r2SCAN gives the (11-20) AuBi2Sb surface (R-3m) (10.7 Å slab) an electron work function of 4.37 eV. HSE06 gives a slab cut parallel to the (11-20) plane of BaPdAgZn (thickness: approx. 9 Å) an electron work function of 3.15 eV. HSE06 predicts that the (110) Nb3IrPt2 surface (P4/mmm) (7.9 Å slab) has an electron work function of 4.47 eV. PBEsol predicts that a slab cut parallel to the (10-10) plane of Y3Sb2Te (slab thickness ca. 11 Å, Miller indices {211} in the underlying cubic lattice, Sc substitution at the outermost Y positions) has an electron work function of 3.77 eV. rVV10 predicts that a 2D sheet of Ta2Te3 (P21/m) (number of layers: 2) has an electron work function of 4.46 eV. LDA gives the (100) VW2GeSi5 surface (Fmm2) (9.0 Å slab) an electron work function of 4.53 eV. HSE06 predicts that the (11-20) surface of RuCo2Ag (P3m1) (5.3 Å film) has an electron work function of 4.19 eV. r2SCAN+SOC predicts that the (101) surface of PdSe (P42/mmc) (12.7 Å film) has an electron work function of 5.36 eV.